Task: estimate the hybrid DFT (HSE06) result for Al3GaAs4 [P63mc].
Answer: calculated direct band gap 1.87 eV, theoretical density 4.07 g/cm3 and energy relative to the most stable decomposition products 9 meV atom⁻¹
Experimentally, Ga0.25Al0.75As (alloy, F-43m) has a smallest direct gap of 2.42 eV (300 K, Schottky barrier photoresponse).